When the (111) surface of Ti3TlN (Pm-3m) is calculated with DFT-LDA, the specific surface energy is 2.2 J m⁻².

We ran r²SCAN+rVV10 on CsTmCoS3(010) surface (Cmcm) and found that its specific surface energy is 0.4 J m⁻².

We ran DFT (r2SCAN) on Ta2V3Si(10-11) surface (P63/mmc) and found that its specific surface energy is 2.8 J m⁻².

When the (10-11) surface of Ni2Ge (P-62m) (no spin) is calculated with DFT (r2SCAN), the specific surface energy is 1.5 J m⁻².

When Rh5Si3(101) surface (Pbam) is calculated with DFT (r2SCAN), the specific surface energy is 2.0 J m⁻².

When Cr4CN3(21-31) surface (P-6m2) is calculated with DFT (r2SCAN), the specific surface energy is 2.4 J m⁻².

When thionyl fluoride(010) surface (Pmn21) is calculated with r²SCAN+rVV10, the specific surface energy is 0.1 J m⁻².

When PbYBiZrO6(211) surface (Pc) is calculated with r²SCAN+rVV10, the specific surface energy is 0.9 J m⁻².

We ran DFT (r2SCAN) on TaNbNi6(110) surface (P4/mmm) (spin-unpolarized) and found that its specific surface energy is 2.9 J m⁻².

We ran r²SCAN+rVV10 on the (31-1) surface of ZrTe2Br5 (C2/m) and found that its specific surface energy is 0.2 J m⁻².

When GaGeSi3As(014) surface (P212121) is calculated with DFT (r2SCAN), the specific surface energy is 1.1 J m⁻².

When HfTi2Nb4Mo(0001) surface (R-3m) is calculated with DFT (r2SCAN), the specific surface energy is 2.3 J m⁻².

We ran DFT (r2SCAN) on Mg10N(10-11) surface (R-3m) and found that its specific surface energy is 0.8 J m⁻².

We ran DFT (r2SCAN) on CsSnBi(112) surface (P-4m2) and found that its specific surface energy is 0.2 J m⁻².

We ran DFT (r2SCAN) on Be2SnSiP4(101) surface (I-4) (remark: may be polar) and found that its specific surface energy is 1.2 J m⁻².

When CsLi11B2P2(PO4)4(010) surface (Imm2) is calculated with r²SCAN+rVV10, the specific surface energy is 0.1 J m⁻².